gaseous LaS (name: lanthanum monosulfide) was studied in binary-encounter-Bethe (BEB) theory on G0W0 levels//ωB97X-D3(BJ) (remark: not checked against measurements), where its Maxwellian-averaged ionization rate coefficient at an electron temperature of 2 eV equals 3.6e-15 m³/s, its Maxwellian-averaged ionization rate coefficient at an electron temperature of 3 eV equals 1.5e-14 m³/s, its Maxwellian-averaged ionization rate coefficient at an electron temperature of 5 eV equals 5.3e-14 m³/s and its Maxwellian-averaged ionization rate coefficient at an electron temperature of 10 eV equals 1.6e-13 m³/s. Within binary-encounter-Bethe (BEB) theory on G0W0 levels//ωB97X-D3(BJ), gaseous Ni(acac) (name: (acetylacetonato)nickel) (remark: not checked against measurements) is found to have a Maxwellian-averaged ionization rate coefficient at an electron temperature of 2 eV of 7.8e-16 m³/s, a Maxwellian-averaged ionization rate coefficient at an electron temperature of 3 eV of 4.9e-15 m³/s, a Maxwellian-averaged ionization rate coefficient at an electron temperature of 5 eV of 2.8e-14 m³/s and a Maxwellian-averaged ionization rate coefficient at an electron temperature of 10 eV of 1.4e-13 m³/s. Within binary-encounter-Bethe (BEB) theory on G0W0 levels//ωB97X-D3(BJ), gaseous NiCp(OH) (name: (cyclopentadienyl)(hydroxo)nickel) (remark: not checked against measurements) is found to have a Maxwellian-averaged ionization rate coefficient at an electron temperature of 2 eV of 5.1e-16 m³/s, a Maxwellian-averaged ionization rate coefficient at an electron temperature of 3 eV of 3.7e-15 m³/s, a Maxwellian-averaged ionization rate coefficient at an electron temperature of 5 eV of 2.2e-14 m³/s and a Maxwellian-averaged ionization rate coefficient at an electron temperature of 10 eV of 1.1e-13 m³/s. Within binary-encounter-Bethe (BEB) theory on G0W0 levels//ωB97X-D3(BJ), gaseous ZrCl(OMe) (name: chloro(methoxo)zirconium) (remark: not checked against measurements; a ground state's spin is unsure) is found to have a Maxwellian-averaged ionization rate coefficient at an electron temperature of 2 eV of 1.3e-15 m³/s, a Maxwellian-averaged ionization rate coefficient at an electron temperature of 3 eV of 6.4e-15 m³/s, a Maxwellian-averaged ionization rate coefficient at an electron temperature of 5 eV of 2.9e-14 m³/s and a Maxwellian-averaged ionization rate coefficient at an electron temperature of 10 eV of 1.2e-13 m³/s. Within binary-encounter-Bethe (BEB) theory on G0W0 levels//ωB97X-D3(BJ), gaseous WOBr3 (name: tribromooxotungsten) (remark: not checked against measurements) is found to have a Maxwellian-averaged ionization rate coefficient at an electron temperature of 2 eV of 5.6e-16 m³/s, a Maxwellian-averaged ionization rate coefficient at an electron temperature of 3 eV of 4.5e-15 m³/s, a Maxwellian-averaged ionization rate coefficient at an electron temperature of 5 eV of 2.9e-14 m³/s and a Maxwellian-averaged ionization rate coefficient at an electron temperature of 10 eV of 1.4e-13 m³/s. gaseous Ru(CO)4(NH3) (name: amminetetracarbonylruthenium) was studied in binary-encounter-Bethe (BEB) theory on G0W0 levels//ωB97X-D3(BJ) (remark: not checked against measurements), where its Maxwellian-averaged ionization rate coefficient at an electron temperature of 2 eV equals 1e-15 m³/s, its Maxwellian-averaged ionization rate coefficient at an electron temperature of 3 eV equals 5.9e-15 m³/s, its Maxwellian-averaged ionization rate coefficient at an electron temperature of 5 eV equals 3.1e-14 m³/s and its Maxwellian-averaged ionization rate coefficient at an electron temperature of 10 eV equals 1.5e-13 m³/s. gaseous Zn(OMe) (name: methoxozinc) was studied in binary-encounter-Bethe (BEB) theory on G0W0 levels//ωB97X-D3(BJ) (remark: not checked against measurements), where its Maxwellian-averaged ionization rate coefficient at an electron temperature of 2 eV equals 3.4e-16 m³/s, its Maxwellian-averaged ionization rate coefficient at an electron temperature of 3 eV equals 2.2e-15 m³/s, its Maxwellian-averaged ionization rate coefficient at an electron temperature of 5 eV equals 1.2e-14 m³/s and its Maxwellian-averaged ionization rate coefficient at an electron temperature of 10 eV equals 5.8e-14 m³/s. Within binary-encounter-Bethe (BEB) theory on G0W0 levels//ωB97X-D3(BJ), gaseous WCp2 (name: bis(cyclopentadienyl)tungsten) (remark: not checked against measurements) is found to have a Maxwellian-averaged ionization rate coefficient at an electron temperature of 2 eV of 3.9e-15 m³/s, a Maxwellian-averaged ionization rate coefficient at an electron temperature of 3 eV of 1.8e-14 m³/s, a Maxwellian-averaged ionization rate coefficient at an electron temperature of 5 eV of 7.4e-14 m³/s and a Maxwellian-averaged ionization rate coefficient at an electron temperature of 10 eV of 2.9e-13 m³/s. gaseous MoCpH(CO)2 (name: dicarbonyl(cyclopentadienyl)hydridomolybdenum) was studied in binary-encounter-Bethe (BEB) theory on G0W0 levels//ωB97X-D3(BJ) (remark: not checked against measurements; a ground state's spin is unsure), where its Maxwellian-averaged ionization rate coefficient at an electron temperature of 2 eV equals 1.5e-15 m³/s, its Maxwellian-averaged ionization rate coefficient at an electron temperature of 3 eV equals 8.3e-15 m³/s, its Maxwellian-averaged ionization rate coefficient at an electron temperature of 5 eV equals 4.2e-14 m³/s and its Maxwellian-averaged ionization rate coefficient at an electron temperature of 10 eV equals 1.9e-13 m³/s. gaseous WO2Et2 (name: diethyldioxotungsten) was studied in binary-encounter-Bethe (BEB) theory on G0W0 levels//ωB97X-D3(BJ) (remark: not checked against measurements), where its Maxwellian-averaged ionization rate coefficient at an electron temperature of 2 eV equals 3.1e-16 m³/s, its Maxwellian-averaged ionization rate coefficient at an electron temperature of 3 eV equals 3e-15 m³/s, its Maxwellian-averaged ionization rate coefficient at an electron temperature of 5 eV equals 2.2e-14 m³/s and its Maxwellian-averaged ionization rate coefficient at an electron temperature of 10 eV equals 1.3e-13 m³/s. gaseous SiMe2(OSiMe3) (name: dimethyl(trimethylsiloxo)silicon) was studied in binary-encounter-Bethe (BEB) theory on G0W0 levels//ωB97X-D3(BJ) (remark: not checked against measurements), where its Maxwellian-averaged ionization rate coefficient at an electron temperature of 2 eV equals 7.4e-16 m³/s, its Maxwellian-averaged ionization rate coefficient at an electron temperature of 3 eV equals 5.3e-15 m³/s, its Maxwellian-averaged ionization rate coefficient at an electron temperature of 5 eV equals 3.3e-14 m³/s and its Maxwellian-averaged ionization rate coefficient at an electron temperature of 10 eV equals 1.7e-13 m³/s. Within binary-encounter-Bethe (BEB) theory on G0W0 levels//ωB97X-D3(BJ), gaseous GaMe3(thf) (name: trimethyl(tetrahydrofuran)gallium) (remark: not checked against measurements) is found to have a Maxwellian-averaged ionization rate coefficient at an electron temperature of 2 eV of 6.4e-16 m³/s, a Maxwellian-averaged ionization rate coefficient at an electron temperature of 3 eV of 5.1e-15 m³/s, a Maxwellian-averaged ionization rate coefficient at an electron temperature of 5 eV of 3.3e-14 m³/s and a Maxwellian-averaged ionization rate coefficient at an electron temperature of 10 eV of 1.8e-13 m³/s. Within binary-encounter-Bethe (BEB) theory on G0W0 levels//ωB97X-D3(BJ), gaseous Ru(C2H4)(CO)4 (name: tetracarbonyl(ethylene)ruthenium) (remark: not checked against measurements) is found to have a Maxwellian-averaged ionization rate coefficient at an electron temperature of 2 eV of 7.8e-16 m³/s, a Maxwellian-averaged ionization rate coefficient at an electron temperature of 3 eV of 5.2e-15 m³/s, a Maxwellian-averaged ionization rate coefficient at an electron temperature of 5 eV of 3e-14 m³/s and a Maxwellian-averaged ionization rate coefficient at an electron temperature of 10 eV of 1.5e-13 m³/s. gaseous pyrimidine was studied in binary-encounter-Bethe (BEB) theory on G0W0 levels//ωB97X-D3(BJ) (remark: not checked against measurements), where its Maxwellian-averaged ionization rate coefficient at an electron temperature of 2 eV equals 2.6e-16 m³/s, its Maxwellian-averaged ionization rate coefficient at an electron temperature of 3 eV equals 2.2e-15 m³/s, its Maxwellian-averaged ionization rate coefficient at an electron temperature of 5 eV equals 1.5e-14 m³/s and its Maxwellian-averaged ionization rate coefficient at an electron temperature of 10 eV equals 8e-14 m³/s. Within binary-encounter-Bethe (BEB) theory on G0W0 levels//ωB97X-D3(BJ), gaseous iBu (name: isobutyl radical) (remark: not checked against measurements) is found to have a Maxwellian-averaged ionization rate coefficient at an electron temperature of 2 eV of 2.7e-16 m³/s, a Maxwellian-averaged ionization rate coefficient at an electron temperature of 3 eV of 2.2e-15 m³/s, a Maxwellian-averaged ionization rate coefficient at an electron temperature of 5 eV of 1.5e-14 m³/s and a Maxwellian-averaged ionization rate coefficient at an electron temperature of 10 eV of 8e-14 m³/s. Within binary-encounter-Bethe (BEB) theory on G0W0 levels//ωB97X-D3(BJ), gaseous Co(allyl) (name: (allyl)cobalt) (remark: not checked against measurements) is found to have a Maxwellian-averaged ionization rate coefficient at an electron temperature of 2 eV of 1.1e-15 m³/s, a Maxwellian-averaged ionization rate coefficient at an electron temperature of 3 eV of 5.6e-15 m³/s, a Maxwellian-averaged ionization rate coefficient at an electron temperature of 5 eV of 2.6e-14 m³/s and a Maxwellian-averaged ionization rate coefficient at an electron temperature of 10 eV of 1.1e-13 m³/s. gaseous BaO (name: barium monoxide) was studied in binary-encounter-Bethe (BEB) theory on G0W0 levels//ωB97X-D3(BJ) (remark: not checked against measurements; too low, as an outer core shell is left out; G0W0's first level is far from the vertical ionization energy), where its Maxwellian-averaged ionization rate coefficient at an electron temperature of 2 eV equals 3.8e-15 m³/s, its Maxwellian-averaged ionization rate coefficient at an electron temperature of 3 eV equals 1.4e-14 m³/s, its Maxwellian-averaged ionization rate coefficient at an electron temperature of 5 eV equals 4.5e-14 m³/s and its Maxwellian-averaged ionization rate coefficient at an electron temperature of 10 eV equals 1.3e-13 m³/s. gaseous TiF3(NMe2) (name: (dimethylamido)trifluorotitanium) was studied in binary-encounter-Bethe (BEB) theory on G0W0 levels//ωB97X-D3(BJ) (remark: not checked against measurements), where its Maxwellian-averaged ionization rate coefficient at an electron temperature of 2 eV equals 1.6e-16 m³/s, its Maxwellian-averaged ionization rate coefficient at an electron temperature of 3 eV equals 1.6e-15 m³/s, its Maxwellian-averaged ionization rate coefficient at an electron temperature of 5 eV equals 1.3e-14 m³/s and its Maxwellian-averaged ionization rate coefficient at an electron temperature of 10 eV equals 7.9e-14 m³/s. Within binary-encounter-Bethe (BEB) theory on G0W0 levels//ωB97X-D3(BJ), gaseous ZnS (name: zinc monosulfide) (remark: not checked against measurements) is found to have a Maxwellian-averaged ionization rate coefficient at an electron temperature of 2 eV of 7.8e-16 m³/s, a Maxwellian-averaged ionization rate coefficient at an electron temperature of 3 eV of 4.5e-15 m³/s, a Maxwellian-averaged ionization rate coefficient at an electron temperature of 5 eV of 2.1e-14 m³/s and a Maxwellian-averaged ionization rate coefficient at an electron temperature of 10 eV of 8.1e-14 m³/s. Within binary-encounter-Bethe (BEB) theory on G0W0 levels//ωB97X-D3(BJ), gaseous SiMe2(NCO) (name: (isocyanato)dimethylsilicon) (remark: not checked against measurements) is found to have a Maxwellian-averaged ionization rate coefficient at an electron temperature of 2 eV of 4.1e-16 m³/s, a Maxwellian-averaged ionization rate coefficient at an electron temperature of 3 eV of 2.9e-15 m³/s, a Maxwellian-averaged ionization rate coefficient at an electron temperature of 5 eV of 1.8e-14 m³/s and a Maxwellian-averaged ionization rate coefficient at an electron temperature of 10 eV of 9.6e-14 m³/s. Within binary-encounter-Bethe (BEB) theory on G0W0 levels//ωB97X-D3(BJ), gaseous SiMe(OMe)3 (name: trimethoxy(methyl)silane) (remark: not checked against measurements) is found to have a Maxwellian-averaged ionization rate coefficient at an electron temperature of 2 eV of 2.8e-16 m³/s, a Maxwellian-averaged ionization rate coefficient at an electron temperature of 3 eV of 2.8e-15 m³/s, a Maxwellian-averaged ionization rate coefficient at an electron temperature of 5 eV of 2.1e-14 m³/s and a Maxwellian-averaged ionization rate coefficient at an electron temperature of 10 eV of 1.2e-13 m³/s. Within binary-encounter-Bethe (BEB) theory on G0W0 levels//ωB97X-D3(BJ), gaseous BeBr2 (name: beryllium dibromide) (remark: not checked against measurements) is found to have a Maxwellian-averaged ionization rate coefficient at an electron temperature of 2 eV of 2.5e-16 m³/s, a Maxwellian-averaged ionization rate coefficient at an electron temperature of 3 eV of 2.3e-15 m³/s, a Maxwellian-averaged ionization rate coefficient at an electron temperature of 5 eV of 1.6e-14 m³/s and a Maxwellian-averaged ionization rate coefficient at an electron temperature of 10 eV of 7.9e-14 m³/s. gaseous InBr3(PMe3) (name: tribromo(trimethylphosphine)indium) was studied in binary-encounter-Bethe (BEB) theory on G0W0 levels//ωB97X-D3(BJ) (remark: not checked against measurements), where its Maxwellian-averaged ionization rate coefficient at an electron temperature of 2 eV equals 1.1e-15 m³/s, its Maxwellian-averaged ionization rate coefficient at an electron temperature of 3 eV equals 8.5e-15 m³/s, its Maxwellian-averaged ionization rate coefficient at an electron temperature of 5 eV equals 5e-14 m³/s and its Maxwellian-averaged ionization rate coefficient at an electron temperature of 10 eV equals 2.4e-13 m³/s. Within binary-encounter-Bethe (BEB) theory on G0W0 levels//ωB97X-D3(BJ), gaseous MeNH2 (name: methylamine) (remark: not checked against measurements) is found to have a Maxwellian-averaged ionization rate coefficient at an electron temperature of 2 eV of 1.3e-16 m³/s, a Maxwellian-averaged ionization rate coefficient at an electron temperature of 3 eV of 1.1e-15 m³/s, a Maxwellian-averaged ionization rate coefficient at an electron temperature of 5 eV of 7.2e-15 m³/s and a Maxwellian-averaged ionization rate coefficient at an electron temperature of 10 eV of 3.9e-14 m³/s. Within binary-encounter-Bethe (BEB) theory on G0W0 levels//ωB97X-D3(BJ), gaseous ZrCl4(SMe2) (name: tetrachloro(dimethyl sulfide)zirconium) (remark: not checked against measurements) is found to have a Maxwellian-averaged ionization rate coefficient at an electron temperature of 2 eV of 5.6e-16 m³/s, a Maxwellian-averaged ionization rate coefficient at an electron temperature of 3 eV of 5.3e-15 m³/s, a Maxwellian-averaged ionization rate coefficient at an electron temperature of 5 eV of 3.8e-14 m³/s and a Maxwellian-averaged ionization rate coefficient at an electron temperature of 10 eV of 2e-13 m³/s. gaseous PtCl2(PMe3) (name: dichloro(trimethylphosphine)platinum) was studied in binary-encounter-Bethe (BEB) theory on Hartree-Fock orbitals with an ωB97M-V threshold (remark: not checked against measurements), where its Maxwellian-averaged ionization rate coefficient at an electron temperature of 2 eV equals 6.4e-16 m³/s, its Maxwellian-averaged ionization rate coefficient at an electron temperature of 3 eV equals 4.9e-15 m³/s, its Maxwellian-averaged ionization rate coefficient at an electron temperature of 5 eV equals 3.1e-14 m³/s and its Maxwellian-averaged ionization rate coefficient at an electron temperature of 10 eV equals 1.6e-13 m³/s. Within binary-encounter-Bethe (BEB) theory on G0W0 levels//ωB97X-D3(BJ), gaseous GeMe(OH)2 (name: dihydroxo(methyl)germanium) (remark: not checked against measurements) is found to have a Maxwellian-averaged ionization rate coefficient at an electron temperature of 2 eV of 2.9e-16 m³/s, a Maxwellian-averaged ionization rate coefficient at an electron temperature of 3 eV of 2.1e-15 m³/s, a Maxwellian-averaged ionization rate coefficient at an electron temperature of 5 eV of 1.4e-14 m³/s and a Maxwellian-averaged ionization rate coefficient at an electron temperature of 10 eV of 7.1e-14 m³/s. gaseous Cu(CNMe) (name: (methyl isocyanide)copper) was studied in binary-encounter-Bethe (BEB) theory on G0W0 levels//ωB97X-D3(BJ) (remark: not checked against measurements), where its Maxwellian-averaged ionization rate coefficient at an electron temperature of 2 eV equals 2.5e-15 m³/s, its Maxwellian-averaged ionization rate coefficient at an electron temperature of 3 eV equals 9e-15 m³/s, its Maxwellian-averaged ionization rate coefficient at an electron temperature of 5 eV equals 3.1e-14 m³/s and its Maxwellian-averaged ionization rate coefficient at an electron temperature of 10 eV equals 1e-13 m³/s. gaseous AlCl2(SH) (name: dichloro(sulfanyl)aluminium) was studied in binary-encounter-Bethe (BEB) theory on G0W0 levels//ωB97X-D3(BJ) (remark: not checked against measurements), where its Maxwellian-averaged ionization rate coefficient at an electron temperature of 2 eV equals 2.6e-16 m³/s, its Maxwellian-averaged ionization rate coefficient at an electron temperature of 3 eV equals 2.5e-15 m³/s, its Maxwellian-averaged ionization rate coefficient at an electron temperature of 5 eV equals 1.8e-14 m³/s and its Maxwellian-averaged ionization rate coefficient at an electron temperature of 10 eV equals 9.7e-14 m³/s. gaseous AuF (name: gold monofluoride) was studied in binary-encounter-Bethe (BEB) theory on G0W0 levels//ωB97X-D3(BJ) (remark: not checked against measurements), where its Maxwellian-averaged ionization rate coefficient at an electron temperature of 2 eV equals 1.5e-16 m³/s, its Maxwellian-averaged ionization rate coefficient at an electron temperature of 3 eV equals 1.4e-15 m³/s, its Maxwellian-averaged ionization rate coefficient at an electron temperature of 5 eV equals 9.8e-15 m³/s and its Maxwellian-averaged ionization rate coefficient at an electron temperature of 10 eV equals 5.2e-14 m³/s. Within binary-encounter-Bethe (BEB) theory on G0W0 levels//ωB97X-D3(BJ), gaseous AlH3 (name: aluminium trihydride) (remark: not checked against measurements) is found to have a Maxwellian-averaged ionization rate coefficient at an electron temperature of 2 eV of 1.3e-16 m³/s, a Maxwellian-averaged ionization rate coefficient at an electron temperature of 3 eV of 1.2e-15 m³/s, a Maxwellian-averaged ionization rate coefficient at an electron temperature of 5 eV of 8.1e-15 m³/s and a Maxwellian-averaged ionization rate coefficient at an electron temperature of 10 eV of 4e-14 m³/s. Within binary-encounter-Bethe (BEB) theory on G0W0 levels//ωB97X-D3(BJ), gaseous C5Me5H (name: pentamethylcyclopentadiene) (remark: not checked against measurements) is found to have a Maxwellian-averaged ionization rate coefficient at an electron temperature of 2 eV of 1e-15 m³/s, a Maxwellian-averaged ionization rate coefficient at an electron temperature of 3 eV of 6.6e-15 m³/s, a Maxwellian-averaged ionization rate coefficient at an electron temperature of 5 eV of 3.9e-14 m³/s and a Maxwellian-averaged ionization rate coefficient at an electron temperature of 10 eV of 2e-13 m³/s.